DFT results

Within r2SCAN meta-GGA, ScGaAl₂P₄ (space group C2/m, no. 12) is found to have a density of electronic states g(E) within roughly 0.2 eV on either side of the Fermi level of 0.252 states/eV per atom.

BaAg₂Ge₃ (space group P6/mmm, no. 191) was studied in r2SCAN+SOC, where its density of electronic states g(E) within roughly 0.2 eV on either side of the Fermi level equals 0.422 states/eV per atom.

Within SCAN+rVV10, Sc5AsTe4 (space group Immm) is found to have a density of electronic states g(E) within roughly 0.2 eV on either side of the Fermi level of 0.677 states/eV per atom.

NbRu₂Ni (space group P4/mmm, no. 123) (under biaxial strain of -1.2% in the (100) plane) was studied in DFT (PBEsol), where its density of electronic states g(E) within roughly 0.2 eV on either side of the Fermi level equals 0.816 states/eV per atom, its average band velocity magnitude at EF equals 4.335 10⁵ m/s, its E_strained − E_unstrained equals 5.595 meV per atom and its mean in-plane stress (negative in compression) equals -5.458 GPa.

Fe6PtPd (space group Fm-3m) was studied in AM05, where its density of electronic states g(E) within roughly 0.2 eV on either side of the Fermi level equals 1.064 states/eV per atom, its spin polarization near the Fermi level equals -61.98 % and its largest single-site spin moment (m_max) equals 2.624 μ_B.

Within HSE06 hybrid DFT, LuPtC₂ (space group P4/nmm, no. 129) is found to have a density of electronic states g(E) within roughly 0.2 eV on either side of the Fermi level of 0.191 states/eV per atom.

NbIr (space group P4/mmm) (-1.6% biaxial strain in the (100) plane) was studied in DFT-LDA, where its density of electronic states g(E) within roughly 0.2 eV on either side of the Fermi level equals 0.796 states/eV per atom and its average band velocity magnitude at EF equals 6.258 10⁵ m/s.

TiPdZn₆ (space group C2/m, no. 12) was studied in DFT (PBEsol), where its density of electronic states g(E) within roughly 0.2 eV on either side of the Fermi level equals 0.576 states/eV per atom.

CoCu2 (space group P-3m1) (+3% biaxial strain in the (0001) plane) was studied in mBEEF (remark: doubtful: the run may have ended in a false, metastable or unconverged electronic or spin state), where its density of electronic states g(E) within roughly 0.2 eV on either side of the Fermi level equals 0.631 states/eV per atom, its average band velocity magnitude at EF equals 4.493 10⁵ m/s, its spin polarization near the Fermi level equals -51.94 % and its largest single-site spin moment (m_max) equals 1.732 μ_B.

Within DFT (PBEsol), CoPtPd₂ (space group Pmmm, no. 47) is found to have a density of electronic states g(E) within roughly 0.2 eV on either side of the Fermi level of 1.167 states/eV per atom, an average band velocity magnitude at EF of 3.003 10⁵ m/s, a spin polarization near the Fermi level of -48.30 %, a G_VRH of 87.49 GPa, an E_VRH of 232.6 GPa and a largest single-site spin moment (m_max) of 2.073 μ_B.

Within DFT (PBEsol), ScRuCuSn (space group F4̄3m, no. 216) is found to have a density of electronic states g(E) within roughly 0.2 eV on either side of the Fermi level of 0.680 states/eV per atom, an average band velocity magnitude at EF of 4.246 10⁵ m/s, a G_VRH of 39.16 GPa, an E_VRH of 108.0 GPa, a single-crystal elastic constant C11 of 170.4 GPa and a single-crystal elastic constant C12 of 136.8 GPa.

Sb₂GaP₂As (space group Imm2, no. 44) was studied in DFT (PBEsol), where its density of electronic states g(E) within roughly 0.2 eV on either side of the Fermi level equals 0.288 states/eV per atom.

Mo₄Fe (space group I4/m, no. 87) was studied in DFT (PBEsol), where its density of electronic states g(E) within roughly 0.2 eV on either side of the Fermi level equals 0.781 states/eV per atom, its spin polarization near the Fermi level equals 18.12 % and its largest single-site spin moment (m_max) equals 2.255 μ_B.

Within r2SCAN meta-GGA, PdCd₂ (space group C2/m, no. 12) is found to have a density of electronic states g(E) within roughly 0.2 eV on either side of the Fermi level of 0.343 states/eV per atom.

HfTa (space group Pm3̄m, no. 221) ((001) plane strained biaxially by -2.25%, remaining dimensions unchanged) was studied in DFT (PBEsol), where its density of electronic states g(E) within roughly 0.2 eV on either side of the Fermi level equals 1.709 states/eV per atom, its average band velocity magnitude at EF equals 4.623 10⁵ m/s, its E_strained − E_unstrained equals 18.93 meV per atom and its mean in-plane stress (negative in compression) equals -7.653 GPa.

delafossite PdCoO2 (space group R-3m) (+3% shear strain between [1-100] and [0001]) was studied in r2SCAN meta-GGA, where its density of electronic states g(E) within roughly 0.2 eV on either side of the Fermi level equals 0.123 states/eV per atom, its E_strained − E_unstrained equals 1.762 meV per atom and its shearing stress equals 1.842 GPa.

Within r2SCAN+D3(BJ), CaCuOSe (space group P4/nmm, no. 129) is found to have a density of electronic states g(E) within roughly 0.2 eV on either side of the Fermi level of 0.870 states/eV per atom.

Ga₃AlNAs₃ (space group P3m1, no. 156) was studied in DFT (PBEsol), where its density of electronic states g(E) within roughly 0.2 eV on either side of the Fermi level equals 0.080 states/eV per atom.

V₂Pb (space group I4/mmm, no. 139) was studied in vdW-DF-C09, where its density of electronic states g(E) within roughly 0.2 eV on either side of the Fermi level equals 0.679 states/eV per atom and its average band velocity magnitude at EF equals 3.067 10⁵ m/s.

Within r2SCAN meta-GGA, Zr2V3Cr (space group R-3m) is found to have a density of electronic states g(E) within roughly 0.2 eV on either side of the Fermi level of 1.248 states/eV per atom.

Within DFT (PBEsol), WPd₆Ga (space group P4/mmm, no. 123) (under biaxial strain of -2% in the (100) plane) is found to have a density of electronic states g(E) within roughly 0.2 eV on either side of the Fermi level of 0.680 states/eV per atom, an E_strained − E_unstrained of 11.46 meV per atom and a mean in-plane stress (negative in compression) of -6.363 GPa.

PbMoSe₃Te (space group Pm, no. 6) was studied in M06-SX, where its density of electronic states g(E) within roughly 0.2 eV on either side of the Fermi level equals 0.276 states/eV per atom.

TaV₂MoO₆ (space group R3, no. 146) (under biaxial strain of -0.8% in the (0001) plane) was studied in DFT-LDA, where its density of electronic states g(E) within roughly 0.2 eV on either side of the Fermi level equals 0.490 states/eV per atom, its spin polarization near the Fermi level equals 69.08 % and its largest single-site spin moment (m_max) equals 1.429 μ_B.

Within DFT (PBEsol), Li₂VF₆ (space group P3̄1m, no. 162) is found to have a density of electronic states g(E) within roughly 0.2 eV on either side of the Fermi level of 0.765 states/eV per atom, a spin polarization near the Fermi level of 100 %, a G_VRH of 38.67 GPa, an E_VRH of 96.73 GPa, a single-crystal elastic constant C11 of 107.2 GPa and a single-crystal elastic constant C12 of 34.61 GPa.

ScAg₅As (space group P4/mmm, no. 123) was studied in SCAN+rVV10, where its density of electronic states g(E) within roughly 0.2 eV on either side of the Fermi level equals 0.494 states/eV per atom.

Within vdW-DF-cx, VTiNbS₆ (space group Cm, no. 8) (-2.25% [010] uniaxial strain) is found to have a density of electronic states g(E) within roughly 0.2 eV on either side of the Fermi level of 0.577 states/eV per atom, a spin polarization near the Fermi level of 8.13 % and a largest single-site spin moment (m_max) of 0.904 μ_B.

Within r2SCAN meta-GGA, Sc₂AgCu₂ (space group I4/mmm, no. 139) is found to have a density of electronic states g(E) within roughly 0.2 eV on either side of the Fermi level of 0.523 states/eV per atom, a G_VRH of 38.41 GPa, an E_VRH of 102.1 GPa, a single-crystal elastic constant C11 of 136.6 GPa, a single-crystal elastic constant C12 of 77.66 GPa and a single-crystal elastic constant C13 of 85.95 GPa.

Within HSE06+D3(BJ), 2H-tantalum(IV) sulfide is found to have a density of electronic states g(E) within roughly 0.2 eV on either side of the Fermi level of 0.603 states/eV per atom.

C15 CaIr2 (space group Fd-3m) was studied in r2SCAN meta-GGA, where its density of electronic states g(E) within roughly 0.2 eV on either side of the Fermi level equals 0.901 states/eV per atom.

Within DFT-LDA, Pt2Pb3 (space group P-3m1) (on the lattice of Pt2In3) is found to have a density of electronic states g(E) within roughly 0.2 eV on either side of the Fermi level of 0.421 states/eV per atom.

Within OFR2, Ta₈Ge (space group I4/mmm, no. 139) (constrained to the Ta₈Sn lattice) is found to have a density of electronic states g(E) within roughly 0.2 eV on either side of the Fermi level of 0.964 states/eV per atom.

Mn₄NiC₂As (space group P6̄m2, no. 187) (under biaxial strain of -0.8% in the (112̄0) plane) was studied in DFT (PBEsol), where its density of electronic states g(E) within roughly 0.2 eV on either side of the Fermi level equals 0.738 states/eV per atom, its spin polarization near the Fermi level equals -7.81 %, its largest single-site spin moment (m_max) equals 2.036 μ_B, its E_strained − E_unstrained equals 1.482 meV per atom and its mean in-plane stress (negative in compression) equals -2.746 GPa.